Computed values

LAK on r2SCAN geometries run on low-density amorphous InGaZnO4 (5.24 g/cm³), O atom (bonded to 2 In and 1 Ga; 2.98 Å from the defect) at interstitial H (charge -1; as H on metal; nearest metals Zn at 1.8 Å, In at 1.9 Å, In at 2.8 Å, Ga at 2.8 Å and In at 3.1 Å) (remark: such values missed their lab check; a learned potential made the glass; usually not the lowest form at this charge) finished: ¹⁷O quadrupolar coupling constant C_Q = 4.30 MHz
r²SCAN run on amorphous indium gallium zinc oxide with an atomic ratio of In:Ga:Zn = 3:1:2, O atom (bonded to 2 In, 1 Ga and 1 Zn; to 2 In and 1 Ga without the defect; 3.46 Å from the defect) at an O vacancy (charge 0; the missing O was bonded to 1 In, 2 Ga and 1 Zn; nearest metals In at 1.7 Å, Ga at 2.0 Å, Zn at 2.1 Å, Ga at 2.2 Å and In at 3.7 Å) (remark: such values missed their lab check; a learned potential made the glass; it may ionize in a larger cell) finished: ¹⁷O quadrupolar coupling constant C_Q = 4.81 MHz, electric-field-gradient (EFG) asymmetry η = 0.35
HSE06 on r2SCAN geometries run on amorphous In-Ga-Zn oxide (In:Ga:Zn = 1:2:1), O atom (bonded to 3 In and 1 Zn; 2.69 Å from the defect) at interstitial H (charge -1; as a hydroxyl; nearest metals Ga at 2.3 Å, In at 2.5 Å, Ga at 2.6 Å, In at 2.8 Å and Ga at 2.9 Å) (remark: such values missed their lab check; a learned potential made the glass; it may ionize in a larger cell; metals trap two of the electrons, and in HSE06 such forms are almost never as stable as charge +1; includes a lasting rearrangement of the glass) finished: ¹⁷O quadrupolar coupling constant C_Q = 2.69 MHz
HSE06 on r2SCAN geometries run on amorphous indium gallium zinc oxide with an atomic ratio of In:Ga:Zn = 2:1:2, O atom (bonded to 3 In and 1 Zn; 2.45 Å from the defect) at an O vacancy (charge 0; the missing O was bonded to 2 In and 2 Zn; nearest metals In at 2.0 Å, In at 2.2 Å, Zn at 2.6 Å, Zn at 3.1 Å and In at 3.7 Å) (remark: such values missed their lab check; a learned potential made the glass; it may ionize in a larger cell) finished: ¹⁷O quadrupolar coupling constant C_Q = 1.85 MHz